First-principles data

SrAg2GeS2Se2 in C2 by PET-OMat-S (machine-learned potential) (remark: without LO-TO splitting) -> highest zone-center phonon frequency 355 cm-1
Si3CGe2 in I-4m2, -1.2% uniaxial strain along [110] by PBEsol (remark: without LO-TO splitting) -> highest zone-center phonon frequency 575 cm-1
CaHfPt2 in P4/mmm by HSE06 (remark: without LO-TO splitting) -> highest zone-center phonon frequency 197 cm-1
W5Mo in Cmmm by AM05 -> density of states within about 0.4 eV of the Fermi level 0.504 states/eV per atom
CaAuCu in Imm2 by AM05 -> density of states within about 0.2 eV of the Fermi level 0.367 states/eV per atom
In3Al3P2Sb4 in P3m1 by MS0 -> volume 29.0 Å³/atom
Li3YP2 in P-3m1 by WC -> formation energy -1.05 eV/atom
In4AlP5 in I-4m2 by PBEsol -> transverse speed of sound in a polycrystal 2.812 km/s, elastic Debye temperature 322.4 K
Hf2TaNb3C4 in C2 by PBEsol -> formation energy -0.73 eV/atom
Ta2NbW5 in Pmm2 by r²SCAN+SOC -> formation energy 0.09 eV/atom
RhCu7 in P4/mmm by HSE06 -> density of states within about 0.2 eV of the Fermi level 0.299 states/eV per atom
La2AuSi in Pmmm by r2SCAN -> density of states within about 0.2 eV of the Fermi level 0.627 states/eV per atom, mean Fermi velocity 3.986 10⁵ m/s, Drude plasma energy (mean over directions) 3.885 eV, resistivity times mean free path, ρλ (mean over directions) 19.57 10⁻¹⁶ Ω m²
Rb2PdF3Cl in Amm2 by mBEEF (remark: doubtful) -> mean electron effective mass 2.02 m_e
LaBiO2Se in I4mm by WC -> calculated band gap 1.35 eV
zincblende BeO by DD-r²SCANH -> calculated smallest direct gap 11.45 eV; vs experiment: BeO (wurtzite, P63mc): band gap 10.63 eV (77 K, direct)
CdB2O4 in Cccm, -0.8% uniaxial strain along [100] by r²SCAN+D3(BJ)-ATM -> energy relative to the unstrained cell 0.883 meV/atom, uniaxial stress, positive in tension -3.796 GPa